Simulation summary

Ba$_2$Ag$_2$ThSe$_5$ (barium silver thorium selenide) (space group C2/m) by r2SCAN+rVV10 -> rms displacement at 298 K (Ag, a) 0.136 Å, rms displacement at 298 K (Ag, b) 0.138 Å, rms displacement at 298 K (Ag, c) 0.130 Å, rms displacement at 298 K (Ba, a) 0.122 Å, rms displacement at 298 K (Ba, b) 0.103 Å, rms displacement at 298 K (Ba, c) 0.150 Å
Ca2MgSe3 (space group Immm) by r²SCAN -> rms displacement at 298 K (Ca, a) 0.095 Å, rms displacement at 298 K (Ca, b) 0.095 Å, rms displacement at 298 K (Ca, c) 0.097 Å, rms displacement at 298 K (Mg, a) 0.112 Å, rms displacement at 298 K (Mg, b) 0.179 Å, rms displacement at 298 K (Mg, c) 0.110 Å
Sr$_5$Mn$_3$O$_{12}$F (space group P6$_3$/m) by r2SCAN+U -> rms displacement at 298 K (Sr, c) 0.086 Å, rms displacement at 298 K (Sr, perpendicular to c) 0.099 Å, rms displacement at 298 K (Mn, c) 0.081 Å, rms displacement at 298 K (Mn, perpendicular to c) 0.079 Å, rms displacement at 298 K (O, c) 0.111 Å, rms displacement at 298 K (O, perpendicular to c) 0.120 Å
SrAl2Ge2O8 (space group P-3) by r²SCAN -> rms displacement at 298 K (O, c) 0.097 Å, rms displacement at 298 K (O, perpendicular to c) 0.107 Å
HfMn$_2$ intermetallic (space group P6$_3$/mmc) by r²SCAN -> rms displacement at 298 K (Hf, c) 0.062 Å, rms displacement at 298 K (Hf, perpendicular to c) 0.064 Å, rms displacement at 298 K (Mn, c) 0.073 Å, rms displacement at 298 K (Mn, perpendicular to c) 0.065 Å
ScIn(BO$_3$)$_2$ (space group R-3) by r²SCAN -> rms displacement at 298 K (Sc, c) 0.065 Å, rms displacement at 298 K (Sc, perpendicular to c) 0.065 Å, rms displacement at 298 K (In, c) 0.064 Å, rms displacement at 298 K (In, perpendicular to c) 0.062 Å, rms displacement at 298 K (B, c) 0.075 Å, rms displacement at 298 K (B, perpendicular to c) 0.064 Å
MgZn$_7$O$_8$ (magnesium zinc oxide) (space group P3m1) by r²SCAN -> rms displacement at 298 K (Mg, c) 0.087 Å, rms displacement at 298 K (Mg, perpendicular to c) 0.081 Å, rms displacement at 298 K (Zn, c) 0.089 Å, rms displacement at 298 K (Zn, perpendicular to c) 0.085 Å, rms displacement at 298 K (O, c) 0.086 Å, rms displacement at 298 K (O, perpendicular to c) 0.083 Å
DyIrSi (dysprosium iridium silicide) (space group Pnma) by r²SCAN -> rms displacement at 298 K (Si, a) 0.068 Å, rms displacement at 298 K (Si, b) 0.066 Å, rms displacement at 298 K (Si, c) 0.083 Å
AgMg$_2$AlSe$_4$ (silver magnesium aluminum selenide) (space group I-42m) by r2SCAN+rVV10 -> rms displacement at 298 K (Se, c) 0.121 Å, rms displacement at 298 K (Se, perpendicular to c) 0.116 Å
sodium orthoplumbate (space group P-1) by r²SCAN -> rms displacement at 298 K (Na, a) 0.118 Å, rms displacement at 298 K (Na, b) 0.119 Å, rms displacement at 298 K (Na, c) 0.118 Å, rms displacement at 298 K (Pb, a) 0.089 Å, rms displacement at 298 K (Pb, b) 0.089 Å, rms displacement at 298 K (Pb, c) 0.092 Å
ZrTi$_3$N$_4$ (zirconium titanium nitride) (space group Cmmm) by r²SCAN -> rms displacement at 298 K (N, a) 0.059 Å, rms displacement at 298 K (N, b) 0.062 Å, rms displacement at 298 K (N, c) 0.059 Å
Ca3As4 (space group Fdd2) by r2SCAN+rVV10 -> rms displacement at 298 K (Ca, a) 0.105 Å, rms displacement at 298 K (Ca, b) 0.099 Å, rms displacement at 298 K (Ca, c) 0.104 Å, rms displacement at 298 K (As, a) 0.106 Å, rms displacement at 298 K (As, b) 0.097 Å, rms displacement at 298 K (As, c) 0.097 Å
BeCdSi$_2$As$_4$ (space group I-4) by r²SCAN -> rms displacement at 298 K (Be, c) 0.101 Å, rms displacement at 298 K (Be, perpendicular to c) 0.103 Å, rms displacement at 298 K (Cd, c) 0.107 Å, rms displacement at 298 K (Cd, perpendicular to c) 0.103 Å, rms displacement at 298 K (Si, c) 0.081 Å, rms displacement at 298 K (Si, perpendicular to c) 0.084 Å
Pd$_2$CrO$_6$ (palladium chromium oxide) (space group P-1) by r2SCAN+rVV10 -> rms displacement at 298 K (O, a) 0.076 Å, rms displacement at 298 K (O, b) 0.092 Å, rms displacement at 298 K (O, c) 0.088 Å
MnCo$_6$Al$_5$ intermetallic (space group Cmmm) by r²SCAN -> rms displacement at 298 K (Mn, a) 0.059 Å, rms displacement at 298 K (Mn, b) 0.059 Å, rms displacement at 298 K (Mn, c) 0.057 Å, rms displacement at 298 K (Co, a) 0.061 Å, rms displacement at 298 K (Co, b) 0.061 Å, rms displacement at 298 K (Co, c) 0.058 Å
Ba2ZnB6O12 (space group P-1) by r²SCAN -> rms displacement at 298 K (B, a) 0.088 Å, rms displacement at 298 K (B, b) 0.087 Å, rms displacement at 298 K (B, c) 0.124 Å, rms displacement at 298 K (O, a) 0.092 Å, rms displacement at 298 K (O, b) 0.091 Å, rms displacement at 298 K (O, c) 0.156 Å
Ba$_3$MgRu$_2$O$_9$ (barium magnesium ruthenium oxide) (space group P-3m1) by r²SCAN -> rms displacement at 298 K (O, c) 0.078 Å, rms displacement at 298 K (O, perpendicular to c) 0.079 Å
Ba4AgCuO6 (space group Cmcm) by r²SCAN -> rms displacement at 298 K (Ag, a) 0.075 Å, rms displacement at 298 K (Ag, b) 0.090 Å, rms displacement at 298 K (Ag, c) 0.097 Å, rms displacement at 298 K (Ba, a) 0.079 Å, rms displacement at 298 K (Ba, b) 0.090 Å, rms displacement at 298 K (Ba, c) 0.091 Å
MgMnGa$_4$Se$_8$ (magnesium manganese gallium selenide) (space group P-4) by r2SCAN+rVV10 -> rms displacement at 298 K (Mg, c) 0.130 Å, rms displacement at 298 K (Mg, perpendicular to c) 0.114 Å, rms displacement at 298 K (Mn, c) 0.130 Å, rms displacement at 298 K (Mn, perpendicular to c) 0.114 Å, rms displacement at 298 K (Ga, c) 0.105 Å, rms displacement at 298 K (Ga, perpendicular to c) 0.109 Å
tetragonal caesium bifluoride by r²SCAN -> rms displacement at 298 K (Cs, c) 0.152 Å, rms displacement at 298 K (Cs, perpendicular to c) 0.181 Å, rms displacement at 298 K (H, c) 0.193 Å, rms displacement at 298 K (H, perpendicular to c) 0.197 Å, rms displacement at 298 K (F, c) 0.224 Å, rms displacement at 298 K (F, perpendicular to c) 0.188 Å
μ-phase Ta$_7$Fe$_6$ by r²SCAN -> rms displacement at 298 K (Ta, c) 0.062 Å, rms displacement at 298 K (Ta, perpendicular to c) 0.060 Å, rms displacement at 298 K (Fe, c) 0.063 Å, rms displacement at 298 K (Fe, perpendicular to c) 0.061 Å
alpha-Sr2V2O7 (space group P-1) by r²SCAN -> rms displacement at 298 K (Sr, a) 0.102 Å, rms displacement at 298 K (Sr, b) 0.111 Å, rms displacement at 298 K (Sr, c) 0.096 Å, rms displacement at 298 K (V, a) 0.087 Å, rms displacement at 298 K (V, b) 0.087 Å, rms displacement at 298 K (V, c) 0.084 Å
Sr$_2$SiTe$_2$S$_2$ (space group P2$_1$/m) by r2SCAN+rVV10 -> rms displacement at 298 K (Sr, a) 0.124 Å, rms displacement at 298 K (Sr, b) 0.125 Å, rms displacement at 298 K (Sr, c) 0.103 Å, rms displacement at 298 K (Si, a) 0.099 Å, rms displacement at 298 K (Si, b) 0.098 Å, rms displacement at 298 K (Si, c) 0.100 Å
monoclinic calcium dicarbide-III by r²SCAN -> rms displacement at 298 K (Ca, a) 0.102 Å, rms displacement at 298 K (Ca, b) 0.105 Å, rms displacement at 298 K (Ca, c) 0.103 Å, rms displacement at 298 K (C, a) 0.112 Å, rms displacement at 298 K (C, b) 0.140 Å, rms displacement at 298 K (C, c) 0.110 Å
NaLi2PO4 (space group Pnma) by r²SCAN -> rms displacement at 298 K (Na, a) 0.145 Å, rms displacement at 298 K (Na, b) 0.091 Å, rms displacement at 298 K (Na, c) 0.136 Å, rms displacement at 298 K (Li, a) 0.111 Å, rms displacement at 298 K (Li, b) 0.103 Å, rms displacement at 298 K (Li, c) 0.107 Å
BaNiSn$_3$ intermetallic (space group I4mm) by r²SCAN -> rms displacement at 298 K (Ba, c) 0.100 Å, rms displacement at 298 K (Ba, perpendicular to c) 0.097 Å, rms displacement at 298 K (Ni, c) 0.089 Å, rms displacement at 298 K (Ni, perpendicular to c) 0.095 Å, rms displacement at 298 K (Sn, c) 0.092 Å, rms displacement at 298 K (Sn, perpendicular to c) 0.095 Å
Rb2PdP2 (space group Cmcm) by r2SCAN+rVV10 -> rms displacement at 298 K (P, a) 0.131 Å, rms displacement at 298 K (P, b) 0.139 Å, rms displacement at 298 K (P, c) 0.126 Å
double perovskite NaHoNiWO$_6$ by r2SCAN+U -> rms displacement at 298 K (Na, a) 0.106 Å, rms displacement at 298 K (Na, b) 0.111 Å, rms displacement at 298 K (Na, c) 0.112 Å, rms displacement at 298 K (Ho, a) 0.066 Å, rms displacement at 298 K (Ho, b) 0.063 Å, rms displacement at 298 K (Ho, c) 0.067 Å
YAlGeO$_5$ (space group Pbam) by r²SCAN -> rms displacement at 298 K (Ge, a) 0.051 Å, rms displacement at 298 K (Ge, b) 0.052 Å, rms displacement at 298 K (Ge, c) 0.052 Å, rms displacement at 298 K (O, a) 0.072 Å, rms displacement at 298 K (O, b) 0.069 Å, rms displacement at 298 K (O, c) 0.062 Å
Ca2V2O7(O2) (space group C2/c) by r²SCAN -> rms displacement at 298 K (Ca, a) 0.121 Å, rms displacement at 298 K (Ca, b) 0.101 Å, rms displacement at 298 K (Ca, c) 0.108 Å, rms displacement at 298 K (V, a) 0.096 Å, rms displacement at 298 K (V, b) 0.096 Å, rms displacement at 298 K (V, c) 0.104 Å
K3MoO3(PO4) (space group C2/m) by r²SCAN -> rms displacement at 298 K (P, a) 0.086 Å, rms displacement at 298 K (P, b) 0.103 Å, rms displacement at 298 K (P, c) 0.094 Å, rms displacement at 298 K (O, a) 0.123 Å, rms displacement at 298 K (O, b) 0.137 Å, rms displacement at 298 K (O, c) 0.120 Å
potassium metatitanate (space group Cmcm) by r²SCAN -> rms displacement at 298 K (O, a) 0.128 Å, rms displacement at 298 K (O, b) 0.123 Å, rms displacement at 298 K (O, c) 0.124 Å